DFT results

[N12] hexagonal Ag3Zn3Al [P6_3/m], Al_Zn^{0}, supercell size: 28 atoms, reference: pure elements (remark: doubtful: it includes the strain energy of another functional's geometry): formation enthalpy = 0.2 eV
[mBEEF] HfTi5C3 [C2/m]: electronic density of states near the Fermi level (within about 0.4 eV) = 0.627 states/eV per atom
[r2SCAN] AlB2-type molybdenum diboride (11-20) surface, 6.0 Å slab: electronic density of states near the Fermi level (within about 0.2 eV) = 0.514 states/eV per atom
[HSE06] MnCu4In [P63mc], (10-10) surface, 8.4 Å film: calculated electronic band gap = 0.0 eV
[r2SCAN] monoclinic Au8Cu4Bi [C2/m], Cd_Au (14-fold site), 1/16 substitution: ΔE_sub = -0.4 eV
[PBEsol] orthorhombic Co6Ga5Ge (0 1 0) surface [Cmmm], 18.1 Å slab: electron work function = 4.9 eV
[PBEsol] hexagonal NbMnAs (10-10) surface [P-62m], 11.1 Å slab (remark: not the ground state; doubtful): total magnetic moment per atom = 0.4 μB per atom
[HSEsol] tetragonal NbPd3Zn2 [P4/mmm]: electronic density of states near the Fermi level (within about 0.2 eV) = 0.302 states/eV per atom
[BLYP] tetragonal MgLa2Y [P4mm] (remark: doubtful: it includes the strain energy of another functional's geometry): enthalpy of formation = 0.0 eV atom⁻¹
[OFR2] monoclinic LaCuS2 [P2_1/c], I_S (3-fold site), 1/16 substitution (remark: doubtful: it includes the strain energy of another functional's geometry): ΔE_sub = 1.8 eV
[HSE06] Pb2SnSSe2 [I4/mmm] (remark: doubtful: the cells may differ in a second way, such as a distortion that only some of them made, so their differences needn't come from the stated change): calculated electronic band gap = 0.5 eV
[PBEsol] Sc6InAl5 [Immm], neutral In-on-Al antisite (site 1 of 3), 24-atom cell, from the pure elements: formation enthalpy = 0.1 eV
[r2SCAN] BaCuSbSe3 [P21/m], (010) surface, 6.2 Å film: E_surf = 0.4 J/m2
[r2SCAN+rVV10] monoclinic ordered Sc0.125In0.875N [C2/m], O_N (site 1 of 4), 1/16 substitution: ΔE_sub = -2.2 eV
[r2SCAN] orthorhombic CaNiGa2 (0 0 1) surface [Cmcm], 17.2 Å slab: average distance from each atom to its closest neighbor = 2.506 angstrom, film thickness (nucleus to nucleus) = 16.19 angstrom, minimum interatomic distance = 2.363 angstrom
[HSE06] orthorhombic ordered Sn0.1Ge0.9 [Imm2], O_i^{0}, 30-atom supercell: electronic density of states near the Fermi level (within about 0.4 eV) = 0.008 states/eV per atom